Calculated properties

DFT-r2SCAN run on Ga2AlSb2As (Imm2, orthorhombic) finished: lowest zone-center optical phonon frequency (negative if imaginary) = 62.02 cm⁻¹, isotropic average of the lattice thermal conductivity tensor at room temperature = 28.42 W/mK, average lattice thermal conductivity of the isotopically pure crystal at room temperature = 28.93 W/mK
DFT-r2SCAN run on ScRu3B2 (P6/mmm, hexagonal) finished: V/N = 13 Å3/atom